compound; space group; case; theory; remark; result
6R-PbI2; -; -; DFT (LDA); -; conduction-band effective mass 0.31 m_e
HgZn2SeTe2; P3m1; neutral tellurium vacancy (next to 3 Hg and 1 Zn), 24-atom cell, from the pure elements; DFT-PBE; doubtful: it includes the strain energy of another functional's geometry; energy of formation 0.43 eV